Calculated properties

| formula | case | functional | remark | E_surf (mean of both faces, relative to the crystal and free NH3 and H2O at 0 K) [J/m²] | energy relative to the bulk rutile (P42/mnm) phase and free NH3 and H2O at 0 K [meV per cation] | E_sub per O replaced by NH (referenced to the clean slab, NH3 consumed, H2O formed, negative if favored) [eV] |
|---|---|---|---|---|---|---|
| substrate-free GeO2 film (tetragonal rutile, P42/mnm) with (110) orientation and 4 layers of cations | 2×1 surface supercell (36 Å²), each surface carrying 2 substitutional NH on O sites | r2SCAN on r2SCAN+rVV10 geometries | not checked against measurements | 1.32 | 370.0 | 0.187 |